compound	space group	system	functional	N(E) within ~0.2 eV of E_F [states/eV per atom]
orthorhombic YGe3	Cmcm, orthorhombic	under 2 GPa	r2SCAN	0.282